When interstitial H near the interface of SiO2 on relaxed Si0.5Ge0.5(001) (8.6 Å into the Si0.5Ge0.5 from interface 1, bonded to 2 Si at charge +1, bonded to 1 Si at charge -1) is calculated with HISS (remark: one site in one model; the same calculation in HSE06 missed its lab check), the transition level above valence band of Si0.5Ge0.5 (+1/-1) is 0.61 eV.